Computed values

Ir-Al compound IrAl3 (space group P4_2/mnm, No. 136), (100) facet, d_slab = 16.3 Å
functional: v2-sregTM
density of states within about 0.2 eV of the Fermi level: 0.355 states/eV per atom

Pd3S (space group Cmcm), P substituting for S, 12.5% P
functional: GGA-PBEsol
density of states within about 0.4 eV of the Fermi level: 0.566 states/eV per atom

cesium gold fluoride CsAu2F7 (space group C2/c, No. 15), (001) facet, d_slab = 12.6 Å
functional: HSE06 hybrid DFT
calculated band gap: 4.1 eV

Pu-Ru compound PuRu (space group Pm-3m, No. 221), (110) facet, d_slab = 4.7 Å
functional: r2SCAN meta-GGA
remark: doubtful
surface energy: 1.2 J/m2